## NiCo2MgC (P4/mmm, tetragonal), compare: mixture
LDA results
volume in LDA: 10.12 Å³ per atom
formation energy in LDA: -0.185 eV per atom
largest moment on an atom in LDA: 0.00 μB

## BaBeO4H4 (I4cm, tetragonal), compare: mixture
LDA results
volume in LDA: 9.23 Å³ per atom
formation energy in LDA: -2.023 eV per atom